Simulation summary

* AlIn2GaO6 (R3): GGA-PBE hole effective mass (harmonic mean over directions) 1.759 m0
* ZrSi3O8 (C2/m): GGA-PBE hole effective mass (harmonic mean over directions) 1.624 m0